First-principles data

* stibnite antimony sulfide [Pnma], Na in an interstitial position (Na_{i}): r²SCAN+rVV10 Q_Bader(Na), q = +1 0.85 e
* luzonite AlGa3As4, Na at the Al position (NaAl), chemically ordered alloy: r²SCAN Q_Bader(Na), q = 0 0.79 e, Q_Bader(Na), q = -2 0.78 e